Simulation summary

HSE gives N_Si near the SiO₂/Si(001) interface (depth 8.9 Å in Si (interface 1), site coordinated by 4 Si) (remark: one site in one model; this method missed its lab check) a one third of the trace of the 29Si hyperfine tensor A, atom with the most spin, charge state 0 of -236.5 MHz.